Computed values

Compound, Space group, Theory, Calculated band gap [eV]
ZrMo2O8, C2/m, HSE, 4.21